Formula & Case & Theory & Remark & Height gain of the OH after 50.85 fs [Å] & Height gain of the OH after 64.22 fs [Å] \\
\hline
rearranged form of amorphous HfO2 with F, then modified (added HF: 0.8 per nm²) & recoil ejection of OH from the surface, kick along the outward normal to the group OH as a whole, which has 2 O-Hf bonds to the surface and whose O lies 2.52 Å below the highest atom, 1.19 nm² cell at 0 K, one trajectory after a recoil of 11.13 eV & r2SCAN molecular dynamics & a learned potential made the glass & 3.51 & 4.03 \\